Compound & Case & Theory & Remark & Stress along the loading direction at 0% strain [GPa] & Stress along the loading direction at 3% strain [GPa] & Stress along the loading direction at 6% strain [GPa] & Stress along the loading direction at 9% strain [GPa] & Stress along the loading direction at 12% strain [GPa] & Stress along the loading direction at 15% strain [GPa] \\
\hline
Σ43 (335)[1-10] symmetric tilt grain boundary in fcc Cu & loaded normal to the GB at 0 K, lateral dimensions fixed, 44-site bicrystal, minimum width 2.5 Å, GB spacing 12 Å, 450 eV cutoff, strain relative to the clean bicrystal length, tension positive & r2SCAN meta-GGA & the cell's two boundaries interact & -0.1 & 5.3 & 9.1 & 12.3 & 15.1 & 17.4 \\